DFT results

Task: estimate the r2SCAN+rVV10 result for polar orthorhombic (Pca21) ZrO2 with Lu on 6.25% of the cation sites and Ta on 6.25% of the cation sites (cell and ions relaxed to zero stress, single Zr28Lu2Ta2O64 SQS cell).
Answer: Bader charge of Lu (average) 2.22 e, Bader charge of Zr (average) 2.69 e, Bader charge of Ta (average) 3.04 e and Bader charge of O (average) -1.34 e

Q: What does r2SCAN+rVV10 give for ZrO2:Lu (6.25 cat%) in the monoclinic P21/c phase with compensating V_O on 1.56% of sites (cell and ions relaxed to zero stress, single Zr30Lu2O63 SQS cell)?
A: The Bader charge of Lu (average) is 2.20 e, the Bader charge of Zr (average) is 2.68 e and the Bader charge of O (average) is -1.35 e.

Task: estimate the r2SCAN+rVV10 result for the antipolar Pbca phase of HfO2 with Lu substituted on 12.5% of the cation sites and 3.12% of the O sites vacant for charge compensation (cell and ions relaxed to zero stress, single Hf28Lu4O62 SQS cell).
Answer: Bader charge of Lu (average) 2.22 e, Bader charge of Hf (average) 2.72 e and Bader charge of O (average) -1.37 e

Q: What does r2SCAN+rVV10 give for Lu-doped tetragonal (P42/nmc) Hf0.5Zr0.5O2 with Lu on 6.25% of cation sites and compensating vacancies on 1.56% of O sites (epitaxially strained to the (111) plane of the polar phase at +2% biaxial strain, in its own lowest-energy orientation, single Hf15Zr15Lu2O63 SQS) (remark: the tetragonal cell is distorted, and is tetragonal only on average)?
A: The Bader charge of Lu (average) is 2.23 e, the Bader charge of Hf (average) is 2.73 e, the Bader charge of Zr (average) is 2.69 e and the Bader charge of O (average) is -1.36 e.